half-Heusler TaPtGa, H at an interstitial site (H<sub>i</sub>); r2SCAN with HSE06 band edges; emission width at 300 K (hole capture at charge -1): 0.19 eV
zinc-blende GeSi in No. 216, Ce substituting for Si (CeSi); r2SCAN with HSE06 band edges; emission width at 300 K (hole capture at charge 0): 0.29 eV
Ba6SnNb4O18 in R-3m, O vacancy, site 18h at 0.16 0.84 0.53; r2SCAN with HSE06 band edges (remark: further charges may be stable); emission width at 300 K (hole capture at charge +1): 0.68 eV
Sr<sub>6</sub>CaZr(BO<sub>3</sub>)<sub>6</sub> in No. 148, O vacancy (VO), site 18f at 0.01 0.26 0.19; r2SCAN with HSE06 band edges; emission width at 300 K (hole capture at charge 0): 0.87 eV